compound	symmetry	case	experiment	method	remark	E_surf [J m⁻²]
N2 Ti1 Zr3	Amm2	(010) face, 3.8 Å thin film	-	PET-OMat-S (machine-learned potential)	-	2.04
C2 Hf1 Nb1	R-3m	(11-20) face, 8.0 Å thin film	-	MACE-MPA-0 (machine-learned potential)	-	2.87
sphalerite zinc monoselenide	-	(110) face, 11.9 Å thin film	surface energy = 0.6 J/m² ((110) face, fracture energy, fracture experiments)	PBE+D3	-	0.59
Co1 Fe1 Ni1	I4mm	(100) face, 6.2 Å thin film	-	EAM (force field)	-	2.02
rock-salt strontium monosulfide	-	(110) face, 12.9 Å thin film	-	PBE+D3(BJ)	doubtful: it includes the strain energy of another functional's geometry	1.05
ilmenite zinc tin trioxide	-	(0001) face, 14.0 Å thin film	-	rigid-ion Morse (force field)	-	0.87
Au5 Pt1	C2/m	(100) face, 14.2 Å thin film	-	PBE	-	0.79
trigonal Te	P3121	(0001) surface, 6.0 Å film	-	rSCAN	doubtful: it includes the strain energy of another functional's geometry	0.23